Simulation summary

PBE+D3 run on NaCl-type SrTe finished: volume per atom = 37.0 Å³ per atom